Compound  Space group  Case  Theory  Remark  Result
vapor-phase conversion of RhCl(CO)2 and SiH2Cl2 into RhH(CO)2 and SiHCl3 by exchange of ligands  -  -  ωB97M-V//ωB97X-D3(BJ)  not checked against measurements  enthalpy change from reactants to products at 298 K -14.3 kJ/mol; free enthalpy of reaction ΔrG at 100 °C and 1 bar -15.8 kJ/mol; free enthalpy of reaction ΔrG at 200 °C and 1 bar -16.5 kJ/mol; free enthalpy of reaction ΔrG at 300 °C and 1 bar -17.2 kJ/mol; free enthalpy of reaction ΔrG at 400 °C and 1 bar -18.1 kJ/mol
HfCl3(a) → HfCl2(a) + Cl(a) on HfN(100)-Hf/N  -  -  optB88-vdW//rev-vdW-DF2  the same calculation in rev-vdW-DF2 missed its lab check; the program warned about an electronic state  energy barrier for the surface reaction from the adsorbed initial state 0.33 eV
Mg2Cu3Si  #194  grain-boundary-free, perfectly rough surfaces (p = 0), orientationally averaged  r2SCAN + a Boltzmann size-effect model  not checked against measurements; its bulk resistivity comes from a calculation that missed its lab check  resistivity at 295 K for a film thickness of 5 nm 23.9 μΩ cm; resistivity at 295 K for a film thickness of 10 nm 16.4 μΩ cm; resistivity at 295 K for a film thickness of 20 nm 12.2 μΩ cm; resistivity at 295 K for a film thickness of 50 nm 9.61 μΩ cm
bare W(110) slab  -  butyl(dimethylamino)dimethylsilane adsorbed, A = 1.13 nm², P = 10 Pa  transition-state theory on optB88-vdW//r2SCAN+rVV10  not checked against measurements; crowded by its periodic images  common logarithm of the fraction of sites occupied by the intact molecule at equilibrium at 250 °C, disregarding reactions -1.9
hexagonal SiC (4H, P6₃mc) with 1.3×10²¹ Ga atoms/cm³ occupying 2.78% of the Si positions  -  neutral dopant in a periodic supercell, hexagonal site with 4 C neighbors, undoped r2SCAN lattice parameters, 3m site symmetry, without SOC  HSE06 on r2SCAN geometries  not checked against measurements; another form is close in energy, and other methods may prefer it  VBM shift upon doping, with host-core alignment 0.239 eV; VBM spectral weight 79 %; Ga contribution to the valence band maximum 5.9 %; doping-induced conduction band edge shift (aligned at the host cores) 0.094 eV; Bloch character retained by the conduction band edge 98 %; atom-projected weight of Ga at the conduction band edge EC 0.9 %
brookite-phase TiO2 with 1 calcium substituted for titanium and 1 oxygen vacancy for every 8 formula units  -  most favorable arrangement found, no external stress  PBEsol  the same calculation in r2SCAN+rVV10 missed its lab check; the brookite cell is partly reconstructed; these methods wrongly put other TiO2 phases below rutile; the brookite cell's phonons weren't tested  relative energy (rutile = 0) -44.9 meV per formula unit
neutral Be atom interacting with a neutral Ar atom in vacuum  -  most stable electronic state found within the spin-unrestricted approach  scalar-relativistic r2SCAN  -  ⟨S**2⟩ at r = 1.3 Å 0.00; ⟨S**2⟩ at r = 1.4 Å 0.00; ⟨S**2⟩ at r = 1.5 Å 0.00; ⟨S**2⟩ at r = 1.6 Å 0.00; ⟨S**2⟩ at r = 1.8 Å 0.00; ⟨S**2⟩ at r = 2 Å 0.00
anatase titanium(IV) oxide  #141  Al-vacancy pair (Al(Ti)–V(O)), charge +2, spin 1/2, about C1 symmetry, nucleus: Ti with 6 O at 1.82 to 2.11 Å, 2.11 Å from the atom with the most spin  HSE06  the defect's images may have set the spin's place  ⁴⁷Ti isotropic hyperfine coupling constant 2.74 MHz; titanium-47 axial hyperfine parameter b, defined by A∥ = a + 2b -0.17 MHz; quadrupole coupling constant eQV_zz/h for titanium-47 20.0 MHz; EFG asymmetry parameter η 0.44; local spin population from Voronoi analysis -0.020 electrons; s-orbital spin population in the atom's PAW sphere -0.001 electrons